LuRhPtAu (space group Pmmm), on the lattice of ScRhPtAu / DFT-r2SCAN / lowest zone-centre optic mode frequency (negative when imaginary): 110.8 1/cm
Al$_2$Ga$_3$TlP$_6$ (space group P3m1) / vdW-DF-cx / calculated min. direct gap: 0.566 eV
CdGeN$_2$ (space group R3m) / r2SCAN+rVV10 / mean density of states in a window of roughly ±0.2 eV centred on E$_F$: 0.115 states/eV per atom
Al$_2$La$_6$CO (space group Fm-3m) / HSEsol / calculated bandgap energy: 0.00 eV
WRuTiN$_3$ (space group P-6) / DFT-HSE06 (remark: doubtful: it includes the strain energy of another functional's geometry) / formation energy: -0.46 eV/atom
VNa$_3$S$_3$Se (space group R3m) / DFT-HSE06 / average volume per atom: 40.7 Å^3/atom
CdRb$_2$F$_2$I$_2$ (space group I4/mmm), -1% biaxial strain parallel to (001) / CAM-B3LYP / calculated bandgap energy: 6.40 eV
PtNb$_7$ (space group P4/mmm) / MACE-MPA-0 (machine-learned potential) / formation energy: -0.19 eV/atom
HfSi$_5$C$_6$ (space group R3), -3% biaxial strain parallel to (0001) / GW (G0W0 from PBE) / calculated bandgap energy: 2.15 eV
Si$_2$S$_3$ (space group R-3m) / r2SCAN+rVV10 / average volume per atom: 17.4 Å^3/atom
1T-NbSe$_2$ (space group P-3m1), +1.5% uniaxial deformation along [1-100] / optPBE-vdW / calculated bandgap energy: 0.00 eV; vs experimental value: unstrained NbSe2 (trigonal prismatic polymorph): band gap = 0 eV (a metal, no gap)
ordered CdIn$_{0.5}$Al$_{1.5}$O$_4$ (space group R-3m) / evGW0@r2SCAN / calculated bandgap energy: 3.86 eV